ωB97X-D3(BJ) predicts that gaseous AlMe2(O2CH)⁺ (doublet, cation of: (formato)dimethylaluminium) has a highest Hirshfeld spin density on any one methyl ligand of 0.71 and a Hirshfeld spin population on the formato ligand of 0.01. ωB97X-D3(BJ) gives gas-phase ligand exchange between Rh(CH₂CHCH₂)(CO)₂ and SiH₂Cl₂ to form RhCl(CO)₂ and SiH₂ClCH₂CHCH₂ a S(TS) − ΣS(isolated starting reactants) at 298 K and 1 bar for step 1 of 2 on the singlet path of -182.4 J/(mol K) and a ZPE contribution to ΔH‡ referenced to infinitely separated reactants (singlet channel, step 1 of 2) of 3.1 kJ/mol. r²SCAN gives oxygen interstitial near the heterointerface of an amorphous Al₂O₃ film on amorphous InGa₃Zn₂O₈ (2.9 Å into the amorphous Al2O3 from interface 2, bonded to 4 Al at charge +2, bonded to 3 Al at charge -2, Fermi level at the VBM of amorphous InGa3Zn2O8, against O2 molecules) (remark: one site in one model; not checked against measurements) a formation energy of the defect with charge q = +1 of 1.33 eV, a formation energy of the defect with charge q = 0 of 0.93 eV, a formation energy of the defect with charge q = -1 of 1.90 eV and a formation energy of the defect with charge q = -2 of 3.02 eV. HSE06-D3//r²SCAN+rVV10 gives MoOCl₄ adsorbed on the hydroxylated monoclinic ZrO₂ (1̄11) surface (4.5 bridging OH/nm²) (adsorbed as the whole molecule, 0.75 per square nanometre) (remark: not checked against measurements; a bond of the surface opens) an electronic adsorption energy ΔE_ads, exothermic negative of -2.78 eV. LAK + Boltzmann transport with a constant mean free path gives ScAu [Pm-3m] (r2SCAN structure) (remark: the same calculation in r2SCAN missed its lab check; the lattice has imaginary phonons at 295 K in one or more functionals) an apparent carrier concentration from the magnitude of the mean Hall coefficient at 295 K of 10.9 ×10²² cm⁻³ and a 295 K Hall mobility per nm of MFP of 0.606 cm²/(V s). r²SCAN + a Boltzmann size-effect model gives AuCu3-type ScGa₃ ((001)-oriented single crystal, current in the (001) plane at 90° to [100], completely diffuse boundary scattering at the surfaces) (remark: not checked against measurements; its bulk resistivity comes from a calculation that missed its lab check) a line resistivity at 295 K (5 nm CD, aspect ratio 1) of 32.7 μΩ cm, a line resistivity at 295 K (10 nm CD, aspect ratio 1) of 22.5 μΩ cm and a line resistivity at 295 K (20 nm CD, aspect ratio 1) of 17.3 μΩ cm. r²SCAN predicts that an O atom (bonded to 3 In and 1 Zn; 2.73 Å from the defect) at an O vacancy holding one H (charge -1; as H on metal; the missing O was bonded to 4 In; nearest metals In at 1.9 Å, In at 2.1 Å, In at 2.3 Å, In at 2.6 Å and Zn at 3.1 Å) in amorphous In-Zn-O with In:Zn = 1:1 (remark: not checked against measurements; a learned potential made the glass; it may ionize in a larger cell; metals trap two of the electrons, and in HSE06 such forms are almost never as stable as charge +1; without the cell's charged background, about 0.2 eV higher per unit of positive charge; with the core hole its sign may differ) has an initial-state O 1s core-level shift (CLS) from the mean O binding energy in the defect-free film of -0.12 eV and an initial-state O 1s core-level shift (CLS) from the same atom's binding energy in the pristine structure of -0.41 eV. ωB97X-D3(BJ) predicts that the transition state for the gas-phase protolysis reaction Zn(CH₃)₂ + CH₃OH → Zn(CH₃O)(CH₃) + CH₄ (on the singlet potential energy surface) has a H-C distance (forming bond) of 1.42 angstrom and a forming-bond H-C Mayer BO of 0.48.